Q: What does r2SCAN+U give for cubic KLaFeAmO6 (F-43m)?
A: The CBM effective mass is 1.50 m_e.

Task: estimate the r²SCAN result for orthorhombic Na15SnGe8P (Cmcm).
Answer: CBM effective mass 0.16 m_e

Q: What does r2SCAN+rVV10 give for orthorhombic BaLuCuTe2Se (Cmcm)?
A: The CBM effective mass is 0.44 m_e.

Q: What does r2SCAN+rVV10 give for monoclinic CsGaThS4 (P2_1/m)?
A: The CBM effective mass is 1.30 m_e.

Q: What does r²SCAN give for rhombohedral Li3PaNp3S8 (R-3m)?
A: The CBM effective mass is 0.72 m_e.

Task: estimate the r²SCAN result for orthorhombic Li5CoH8 (Cmmm).
Answer: CBM effective mass 1.00 m_e

Task: estimate the r2SCAN+rVV10 result for triclinic CaS2O3·6H2O (P-1).
Answer: CBM effective mass 0.81 m_e

Q: What does r2SCAN+U give for monoclinic Li2CoCl4 (P2/m)?
A: The CBM effective mass is 38.00 m_e.

Q: What does r2SCAN+rVV10 give for orthorhombic Fr2Cu2HfSe4 (C222)?
A: The CBM effective mass is 0.56 m_e.

Q: What does r2SCAN+rVV10 give for triclinic YVS4 (P-1)?
A: The CBM effective mass is 2.40 m_e.

Q: What does r²SCAN give for orthorhombic ZnSnP14 (Pnma)?
A: The CBM effective mass is 1.10 m_e.

Task: estimate the r²SCAN result for monoclinic Tl2FePu3O12 (C2/m).
Answer: CBM effective mass 5.70 m_e

Task: estimate the r²SCAN result for monoclinic InS2BrO8 (C2/m).
Answer: CBM effective mass 0.84 m_e

Task: estimate the r2SCAN+rVV10 result for cubic NdPdBi (F-43m).
Answer: CBM effective mass 0.48 m_e

Task: estimate the r2SCAN+rVV10 result for triclinic C11H6Cl2FN (P-1).
Answer: CBM effective mass 4.70 m_e

Task: estimate the r2SCAN+rVV10 result for rhombohedral CaSeO3·6H2O (R3).
Answer: CBM effective mass 3.40 m_e

Task: estimate the r2SCAN+U+rVV10 result for cubic Cs2NaWCl6 (Fm-3m).
Answer: CBM effective mass 0.87 m_e

Q: What does r2SCAN+U give for monoclinic Ca2TiMoO6 (P2_1/c)?
A: The CBM effective mass is 1.00 m_e.

Q: What does r2SCAN+rVV10 give for monoclinic K2NaSmCl6 (P2_1/c)?
A: The CBM effective mass is 14.00 m_e.

Task: estimate the r²SCAN result for trigonal AcAlOsO6 (P312).
Answer: CBM effective mass 2.90 m_e

Q: What does r²SCAN give for CaAgF3 (Pnma)?
A: The CBM effective mass is 0.55 m_e.

Q: What does r²SCAN give for tetragonal BeZnSi2P4 (I-4)?
A: The CBM effective mass is 0.37 m_e.

Q: What does r2SCAN+rVV10 give for monoclinic LiTlZrSe3 (P2_1/m)?
A: The CBM effective mass is 1.10 m_e.

Task: estimate the r2SCAN+rVV10 result for trigonal AcPtI (P-3m1).
Answer: CBM effective mass 0.94 m_e